[DFT-PBEsol] Mn3Pd7 in C2/m, No. 12, spins ferromagnetic: unit cell dimension a = 13.94 Å, b = 3.911 Å, unit cell dimension c = 5.433 Å, crystallographic density D_x = 10.49 g/cm^3, mean distance to the closest neighbouring atom = 2.655 Å, ∠(a, c) of the conventional cell = 103.5 deg